Computed values

With rev-vdW-DF2, we obtain for oxygen adatom on the clean TaC (100) surface (surface coverage 0.78 /nm²) (remark: a bond of the surface opens) a shortest O_ads–Ta_surf bond distance of 1.74 Å.
Calculations on EtOH adsorbed on bare cubic TaN(100), distorted (associative (non-dissociative) adsorption at 0.65 nm⁻²) with rev-vdW-DF2 (remark: the thin slab distorts; the surface is metastable, as it has a lower form) yield a shortest O_ads–Ta_surf bond distance of 2.23 Å.
With r2SCAN+rVV10, we obtain for AcOH/Ta(110) (clean surface) (associative (non-dissociative) adsorption at 0.81 nm⁻²) (remark: at best metastable, as a reacted form is lower in r2SCAN+rVV10) a shortest O_ads–Ta_surf bond distance of 2.13 Å, a shortest C_ads–Ta_surf bond distance of 2.24 Å, a largest change in C-O bond length on adsorption of 0.222 Å, a largest change in C-H bond length on adsorption of 0.008 Å and a largest change in O-H bond length on adsorption of 0.003 Å.
With r2SCAN+rVV10, we obtain for H₂O(ads) on a-Ta₂O₅, OH site density 4.7 /nm² (associative (non-dissociative) adsorption at 0.79 nm⁻²) (remark: one small patch, and a learned potential made the glass; the surface is metastable, as it has a lower form) a shortest O_ads–Ta_surf bond distance of 2.28 Å and a largest change in O-H bond length on adsorption of 0.012 Å.